Calculated properties

Formula	Space group	Case	Theory	Result
Ag$_{2}$CuZn$_{3}$	Cmmm	(010) slab, 19.0 Å thick	r²SCAN	mean distance to the nearest neighbour 2.590 Å; distance between the film's outermost nuclei 17.23 Å; shortest distance between two atoms 2.509 Å
tetragonal IrV	-	Nb-on-Ir substitution, 1/16 substitution	PBEsol	substitution energy 1.05 eV
Ba$_{2}$CuNi	R3m	(11$\bar{2}$0) slab, 4.3 Å thick	LDA	work function 1.78 eV
BiIn$_{5}$Mg$_{2}$	Pbam	(100) slab, 6.8 Å thick	HSE06	density of states within about 0.2 eV of the Fermi level 0.344 states/eV per atom